Simulation summary

[r²SCAN] amorphous oxide of Ga and Zn in the atomic ratio 1:5, Zn atom (bonded to 4 O; 3.75 Å from the defect) at interstitial H (charge +1; as a hydroxyl; nearest metals Zn at 2.3 Å, Zn at 2.3 Å, Zn at 2.4 Å, Zn at 2.6 Å and Zn at 2.9 Å) (remark: such values missed their lab check; a learned potential made the glass): ⁶⁷Zn quadrupole coupling constant (C_Q) = -25.9 MHz, η_Q = 0.82
[LAK on r²SCAN geometries] amorphous oxide of Ga and Zn in the atomic ratio 1:2, Zn atom (bonded to 4 O; 3.74 Å from the defect) at an O vacancy (charge 0; the missing O was bonded to 3 Ga; nearest metals Ga at 1.4 Å, Ga at 1.7 Å, Ga at 2.4 Å, Zn at 3.4 Å and Zn at 3.7 Å) (remark: such values missed their lab check; a learned potential made the glass; includes a lasting rearrangement of the glass): ⁶⁷Zn quadrupole coupling constant (C_Q) = 11.3 MHz
[r²SCAN] amorphous oxide of In and Zn in the atomic ratio 1:2, Zn atom (bonded to 4 O; 2.73 Å from the defect) at an O vacancy (charge 0; the missing O was bonded to 1 In and 3 Zn; nearest metals Zn at 1.7 Å, Zn at 1.8 Å, In at 2.2 Å, Zn at 2.7 Å and In at 3.0 Å) (remark: such values missed their lab check; a learned potential made the glass; it may ionize in a larger cell; includes a lasting rearrangement of the glass): ⁶⁷Zn quadrupole coupling constant (C_Q) = 20.5 MHz, η_Q = 0.18
[HSE06 on r²SCAN geometries] amorphous oxide of Ga and Zn in the atomic ratio 1:1, Zn atom (bonded to 5 O; 3.73 Å from the defect) at an O vacancy holding two H (charge 0; as two H on metals; the missing O was bonded to 2 Ga and 1 Zn; nearest metals Ga at 1.8 Å, Zn at 2.0 Å, Zn at 3.0 Å, Zn at 3.1 Å and Ga at 3.2 Å) (remark: such values missed their lab check; a learned potential made the glass; includes a lasting rearrangement of the glass; the sign means little, as η is near 1): ⁶⁷Zn quadrupole coupling constant (C_Q) = 16.6 MHz